Task: estimate the hybrid DFT (HSE06) result for interstitial oxygen near the interface of a HfO2/SiO2 stack on Si0.5Ge0.5(001) strained to the Si lattice (0.8 Å into the amorphous SiO2 from interface 1, the upper (001) face of Si0.5Ge0.5 against SiO2, bonded to 2 Si at charge 0, bonded to 2 Si at charge -2) (remark: one site in one model; its rebonding leaves an atom further out short of a bond; not converged with the cell's size; this method missed its lab check).
Answer: vertical charge transition level above the Si0.5Ge0.5 VBM (charge -1 → 0) 0.45 eV, E_rel (q: -1 → 0, after the vertical transition) 0.10 eV and total mass-weighted displacement, 0/-1 1.8 amu^½ Å